DFT results

Zr15ReO32 in P1, no. 1 was studied in r²SCAN, where its volume per atom equals 11.8 Å3/atom.
Mg4TeSe3 in R-3m was studied in r2SCANh, where its volume per atom equals 21.8 Å3/atom.
Mg4ZnSe5 in P21 was studied in HSE06, where its volume per atom equals 25.7 Å3/atom.
Within r²SCAN, V5C2 in P-1 is found to have a volume per atom of 11.3 Å3/atom.